Calculated properties

Within HISS + one-dimensional multiphonon theory with HSE06 coupling, a Si–H defect pair (Si_N–Hᵢ) in beta-Si₃N₄ (3-coordinate N site, mean N–Si bond length 1.74 Å, spin-only moments 0 μB (charge 0) and 1 μB (charge -1)) (remark: one charge is never the lowest (negative U); one vibration describes it poorly; other routes probably dominate; such values missed their lab check badly, and real capture can be far faster) is found to have an electron capture cross-section σn at 300 K via direct multiphonon emission, defect charge q = 0 before capture of 7.7e-17 cm².

Ni on Cd's site in zinc-blende CdTe in F-43m (net spin 2 μB at charge 0 and 1 μB at charge -1) was studied in HSE06 + one-dimensional multiphonon theory (remark: other routes probably dominate; depends on where the coupling is taken; such values missed their lab check badly, and real capture can be far faster), where its electron capture cross-section σn at 300 K via direct multiphonon emission, defect charge q = 0 before capture equals 4.6e-23 cm², its electron capture cross-section σn at 150 K via direct multiphonon emission, defect charge q = 0 before capture equals 5.9e-24 cm², its electron capture cross-section σn at 450 K via direct multiphonon emission, defect charge q = 0 before capture equals 9.6e-23 cm², its electron capture coefficient Cn at 300 K by direct multiphonon capture, initial charge state 0 equals 1.7e-15 cm³/s and its activation energy of the electron capture cross-section near 300 K, charge state 0 equals 0.06 eV.

Se substituting for O (SeO) in β-Ga₂O₃ in C2/m, #12 (at the O site with 4 Ga neighbors (average distance 2.01 Å), spin moment 0 μB in the +4 charge state and 1 μB in the +3 charge state, with the +3 charge state in a metastable structure) was studied in DD-r2SCAN + one-dimensional multiphonon theory with HSE06 coupling (remark: it has rearranged away from the named sites; one charge is never the lowest (negative U); an unsure charge correction; from an extrapolated curve; other routes probably dominate; such values missed their lab check badly, and real capture can be far faster), where its electron capture cross-section σn at 300 K via direct multiphonon emission, defect charge q = +4 before capture equals 1.8e-16 cm².

Al substituting for Zr (AlZr) in ZrHfO₄ in Pc, #7 (spin state with total moment 2 μB for defect charge +1 and 1 μB for defect charge 0) was studied in DD-r2SCAN + one-dimensional multiphonon theory with HSE06 coupling (remark: the same atoms are lower as another defect; the host also self-traps holes; from an extrapolated curve; near or past the s-wave limit, so it only shows fast capture; such values missed their lab check badly, and real capture can be far faster), where its direct NMP hole capture cross section, 300 K, charge state 0 equals 2.3e-14 cm².